We ran r2SCAN+D3(BJ) on CaLa2As2 in P4/mbm and found that its ΔEf is -1.47 eV atom⁻¹.
We ran MS-B86bl on Ti2TaAl3 in Cmmm (remark: doubtful: it includes the strain energy of another functional's geometry) and found that its ΔEf is -0.36 eV atom⁻¹.
When Zr3FeAl3Si2 in P-62m is calculated with r2SCAN+rVV10, the ΔEf is -0.65 eV atom⁻¹.
When Hf2ZrIr9 in P4/mmm is calculated with GGA-PBEsol, the ΔEf is -0.76 eV atom⁻¹.
When Lu2Ni2Sn in No. 127 is calculated with PET-OMat-S (machine-learned potential), the ΔEf is -0.63 eV atom⁻¹.
We ran MACE-MPA-0+D3(BJ) (machine-learned potential) on Al3InGa6P10 in P1 and found that its ΔEf is -0.43 eV atom⁻¹.
When Ti4Mn4Co4Sn3Ge in P-43m is calculated with SOGGA, the ΔEf is -0.38 eV atom⁻¹.
We ran r²SCAN on ZrTiPd in No. 129 and found that its ΔEf is -0.47 eV atom⁻¹.
When La3IrSn3Ge2 in No. 189 is calculated with r²SCAN, the ΔEf is -0.78 eV atom⁻¹.
We ran PET-OMat-S (machine-learned potential) on CuSn2 in Fm-3m and found that its ΔEf is 0.00 eV atom⁻¹.
We ran r2SCAN+SOC on In3Ga3PSb5 in No. 8 and found that its ΔEf is -0.25 eV atom⁻¹.
We ran HSE06 on BaMg5Pt2 in No. 71 (remark: doubtful: it includes the strain energy of another functional's geometry) and found that its ΔEf is -0.63 eV atom⁻¹.